DFT results

Crystal	Symmetry	System	Method	Remark	Result
chalcopyrite MgSiP2	I-42d	+1% uniaxial strain along [100]	GGA-PBEsol	-	lowest optical phonon at the zone centre (negative if imaginary) 115.1 cm⁻¹; mean lattice thermal conductivity at 300 K 17.33 W/(m K); lattice thermal conductivity across the c axis at 300 K 18.13 W/(m K); lattice thermal conductivity along the c axis at 300 K 15.72 W/(m K); mean lattice thermal conductivity at 300 K with a single isotope of each element 17.66 W/(m K)
Cu3Au-type PdCu₃	-	external pressure of 3 GPa	DFT-LDA	without LO-TO splitting	top optical phonon 268 cm⁻¹
MgCdSi₂As₄	#82	uniaxial [110] strain of +2.4%	r²SCAN	-	energy relative to the unstrained cell 3.307 meV/atom; uniaxial stress, positive in tension 1.841 GPa
Na2YBiTe4	P2/m	-	HSE	-	density 5.486 g/cm³; mean distance to the nearest neighbour 3.142 Å; lattice constant a 7.724 Å; lattice constant b 4.438 Å; lattice constant c 7.966 Å; β of the conventional cell 108.7 °
MgPo	#216	-	DFT-LDA	-	computed band gap 1.11 eV
Ti2VC2	R-3m	-	r2SCAN+D3(BJ)	-	density of states within about 0.2 eV of the Fermi level 0.733 states/eV per atom
SrMgPCl	#156	-	HSE	-	computed band gap 2.85 eV
Sr₂Mg₃O₅	#71	uniaxial [001] strain of +0.8%	r²SCAN	-	lattice constant a 3.377 Å; lattice constant b 4.097 Å; lattice constant c 18.72 Å; density 4.207 g/cm³; mean distance to the nearest neighbour 2.148 Å; shortest distance from Sr to its first shell of neighbours 2.635 Å
La2NiPdMn2Ge4	C222	-	r²SCAN	-	density of states within about 0.4 eV of the Fermi level 0.394 states/eV per atom; spin polarisation near the Fermi level 7.92 %; shear modulus (Hill average) 52.77 GPa; Young's modulus (Hill average) 134.6 GPa; highest zone-centre vibration of the computed cell 244.1 cm⁻¹; largest spin moment on one atom 3.879 μB
alpha-PtO2	P-3m1	-	r2SCAN+D3(BJ)	-	volume 11.5 Å³ per atom
TiNb₃C₄	#221	in the Nb₃CrC₄ lattice	r²SCAN	-	mean distance to the nearest neighbour 2.215 Å; mean distance from the Ti site to its 6 nearest neighbours 2.215 Å
Bi₂SO₆	#68	-	MACE-MPA-0 (machine-learned potential)	-	energy of formation -1.53 eV per atom